Computed values

[RPBE on r2SCAN geometries] hexagonal MoP (molybdenum monophosphide) (P-6m2, hexagonal), Zn diffusing by the vacancy mechanism, on Mo's site, paired with a vacancy of Mo (remark: the same calculation in r2SCAN missed its lab check; a structure wasn't relaxed in its final electronic state; a saddle isn't fully relaxed): Ea for diffusion at constant cv = 3.42 eV